Formula  Symmetry  Functional  Calculated bandgap [eV]
Hg3O2I  P-1  r2SCAN+D4  0.5